Computed values

pristine wurtzite ZnO(10-10), surface O atom (bonded to Zn, and to W of the adsorbate; 2.0 Å above the adsorbate-free surface's top heavy atom) beside the adsorbed product of the step WF5* → WF4* + F* (earlier: WF6 dissociates at its bond to F), adsorbate coverage of 0.75 per nm²
functional: PBEsol ΔSCF on r²SCAN+rVV10 geometries
remark: its lab check passed, but had no case like this; the product may have lower forms; less sure, as electrons probably drifted into a level that the hole pulls down
core-level O 1s binding energy (from the vacuum level of the adsorbate-free surface, calibrated to one measured line): 536.83 eV
core-level O 1s binding-energy shift (relative to the substrate's own line): 1.21 eV